DFT results

PbIBr, freestanding sheet | DFT-LDA | electron affinity 4.30 eV
Hf2ZrNbN4 [Cmmm], neutral N vacancy (next to 4 Hf, 1 Nb and 1 Zr), 32-atom cell | r2SCAN meta-GGA | avg. 1NN radial relaxation around the defect (+ outward, − inward) -0.019 angstrom | largest displacement of a host atom 0.145 angstrom
monoclinic TaMoSe4 [No. 12], freestanding sheet, 1-layer slab | optB88-vdW (remark: doubtful: it includes the strain energy of another functional's geometry) | formation energy -0.64 eV/atom
Pb2MoWO8 [I-4] | r2SCAN meta-GGA | computed VBM–CBM gap 3.03 eV
monoclinic HfO2 [P21/c], (010) surface, 7.7 Å film | HSE06@PBE | electron affinity 1.57 eV; vs experiment: HfO2 (phase not stated): electron affinity 2.5 eV
(110)-oriented tetragonal RuIr surface [No. 123], film thickness 9.5 Å | GGA-PBE | surface energy γ 3.35 J m⁻²
triclinic SiGe3As4O2 [No. 1] | GGA-PBE (remark: doubtful: it includes the strain energy of another functional's geometry) | mixing enthalpy with respect to Cmc21 Si2As2O and Cmc21 Ge2As2O -3.902 meV/atom
(110)-oriented orthorhombic TiTaSi4 surface [No. 22], film thickness 6.2 Å | GGA-PBEsol | WF 4.28 eV
monoclinic CaCN2 [No. 12], neutral vacancy on the C sublattice, -0.5% biaxial (0001) strain, 32-atom supercell, elemental reference states | PET-OMat-S (machine-learned potential) | E_f 3.35 eV
tetragonal NaTmO2 [No. 141] | GGA-PBE | largest atomic spin magnetic moment 1.822 μB
monoclinic In2AlGaSb4 [No. 6] | PET-OMAD-S (machine-learned potential) | polycrystalline longitudinal sound velocity 3.708 km/s | transverse elastic wave velocity in the polycrystal 1.987 km/s | ΘD (elastic) 209.1 K
hexagonal MgZn [No. 194] | RPBE (remark: doubtful) | mean density of states in a window of roughly ±0.4 eV centred on EF 0.291 states/eV per atom
NiAl, (110)-oriented slab, thickness ≈ 8 Å | DFT-LDA | computed VBM–CBM gap 0.00 eV
(110)-oriented orthorhombic BaZnF4 surface [No. 36], film thickness 8.0 Å | GGA-PBEsol | average nearest-neighbour interatomic distance 2.075 angstrom | separation of the film's two opposite outermost atomic planes 7.167 angstrom | shortest interatomic distance d_min 1.950 angstrom
(100)-oriented tetragonal In3P2As surface [No. 119], film thickness 8.5 Å | PBE+D3(BJ) | computed VBM–CBM gap 1.02 eV
(010)-oriented monoclinic InAlSb2 surface [No. 8], film thickness 11.5 Å | GGA-PBE | WF 4.28 eV